First-principles data

Y2Al3BN6 (space group Cm, No. 8), lattice parameters set to In2Al3BN6 values; DFT-r2SCAN (remark: doubtful); hole mass (harmonic mean over directions): 1.480 m_e